First-principles data

Task: estimate the DFT (PBEsol) result for SnPb3MgS5 [R3m].
Answer: elastic constant C44 47.38 GPa, Poisson's ratio (Hill average) 0.283, longitudinal speed of sound in a polycrystal 4.028 km/s, transverse speed of sound in a polycrystal 2.214 km/s and elastic Debye temperature 255.9 K

Q: What does MACE-MPA-0 (machine-learned potential) give for Ga2CuZr [P4/nmm]?
A: The elastic constant C44 is 52.13 GPa, the Poisson's ratio (Hill average) is 0.285, the longitudinal speed of sound in a polycrystal is 4.943 km/s, the transverse speed of sound in a polycrystal is 2.711 km/s and the elastic Debye temperature is 351.2 K.

Q: What does PET-OMat-S (machine-learned potential) give for KNa2PS4 [I-42m]?
A: The elastic constant C44 is 12.15 GPa, the Poisson's ratio (Hill average) is 0.331, the longitudinal speed of sound in a polycrystal is 4.195 km/s, the transverse speed of sound in a polycrystal is 2.110 km/s and the elastic Debye temperature is 238.5 K.

Q: What does SevenNet-0 (machine-learned potential) give for InY2CaO [P4/mmm]?
A: The elastic constant C44 is 30.93 GPa, the Poisson's ratio (Hill average) is 0.296, the longitudinal speed of sound in a polycrystal is 4.667 km/s, the transverse speed of sound in a polycrystal is 2.511 km/s and the elastic Debye temperature is 298.1 K.

Task: estimate the PET-OMAD-S (machine-learned potential) result for Ba3In2Zn [P4/mmm].
Answer: elastic constant C44 20.00 GPa, Poisson's ratio (Hill average) 0.266, longitudinal speed of sound in a polycrystal 2.768 km/s, transverse speed of sound in a polycrystal 1.563 km/s and elastic Debye temperature 158.3 K

Q: What does PET-OMat-S (machine-learned potential) give for CuNiAg2 [P4/mmm]?
A: The elastic constant C44 is 69.34 GPa, the Poisson's ratio (Hill average) is 0.367, the longitudinal speed of sound in a polycrystal is 4.165 km/s, the transverse speed of sound in a polycrystal is 1.910 km/s and the elastic Debye temperature is 263.3 K.

Task: estimate the PET-OMat-S (machine-learned potential) result for Cu4PdSr [P-6m2].
Answer: elastic constant C44 40.77 GPa, Poisson's ratio (Hill average) 0.318, longitudinal speed of sound in a polycrystal 4.257 km/s, transverse speed of sound in a polycrystal 2.199 km/s and elastic Debye temperature 287.0 K

Q: What does PET-OMAD-S (machine-learned potential) give for MgAg2SnS4 [P-42m]?
A: The elastic constant C44 is 25.26 GPa, the Poisson's ratio (Hill average) is 0.357, the longitudinal speed of sound in a polycrystal is 4.336 km/s, the transverse speed of sound in a polycrystal is 2.046 km/s and the elastic Debye temperature is 240.4 K.

Q: What does DFT (PBEsol) give for Zn2LaSrSi2 [P-3m1]?
A: The elastic constant C44 is 43.57 GPa, the Drude plasma energy (mean over directions) is 2.524 eV, the Drude plasma energy (in the basal plane) is 3.008 eV, the Drude plasma energy (along c) is 1.012 eV, the resistivity times mean free path, ρλ (mean over directions) is 27.46 10⁻¹⁶ Ω m² and the resistivity times mean free path, ρλ (in the basal plane) is 19.86 10⁻¹⁶ Ω m².

Q: What does PET-OMat-S (machine-learned potential) give for InHf2N [P63/mmc]?
A: The elastic constant C44 is 88.01 GPa, the Poisson's ratio (Hill average) is 0.257, the longitudinal speed of sound in a polycrystal is 4.565 km/s, the transverse speed of sound in a polycrystal is 2.611 km/s and the elastic Debye temperature is 336.2 K.

Task: estimate the PET-OMat-S (machine-learned potential) result for AuNiCaSi2 [I-4m2].
Answer: elastic constant C44 49.14 GPa, Poisson's ratio (Hill average) 0.318, longitudinal speed of sound in a polycrystal 4.845 km/s, transverse speed of sound in a polycrystal 2.505 km/s and elastic Debye temperature 323.3 K

Q: What does PET-MAD-S 1.6 (machine-learned potential) give for MoZrN [P4/nmm]?
A: The elastic constant C44 is 118.0 GPa, the Poisson's ratio (Hill average) is 0.260, the longitudinal speed of sound in a polycrystal is 7.047 km/s, the transverse speed of sound in a polycrystal is 4.012 km/s and the elastic Debye temperature is 557.8 K.